* AlB2-type BaGa2: r²SCAN near-Fermi-level density of states (DOS, window half-width ≈ 0.2 eV) 0.555 states/eV per atom, ⟨vF⟩ 3.455 10⁵ m/s